With r²SCAN, we obtain for Ba3NbAs3O in Pnma a shear modulus of 17 GPa and a Young's modulus of 45 GPa. Calculations on V2InC in P63/mmc with anisotropic Eliashberg theory in r2SCAN yield a superconducting temperature by anisotropic Eliashberg theory in r2SCAN, with any correction for spin-orbit coupling of 0.1 K. With r2SCAN+rVV10, we obtain for NaLiZnS2 in P3m1 a density of 2.96 g/cm³, an energy above competing phases of -12 meV/atom and a cohesive energy of 3.37 eV/atom. Experimentally, NaLiZnS2 (P-3m1) has a density of 2.885 g/cm³ (calculated from X-ray cell). Calculations on Ho3IrB7 in Cmcm with r²SCAN yield a volume of 11.5 Å³ per atom. Calculations on WAl4 in Cmmm with r²SCAN yield an energy of formation of 0.25 eV per atom. With r2SCAN, with independent particles, we obtain for Zr2Pd2In in P4/mbm a film's extinction coefficient k at 248 nm of 2.41 and a film's refractive index n at 248 nm of 2.23. Calculations on Fe4(P4O13)(PO4)(P2O7) in P-1 with r2SCAN+U yield a bulk modulus of 85 GPa. With HSE06, we obtain for CaAs2O6 in P-31m a volume of 11.5 Å³ per atom.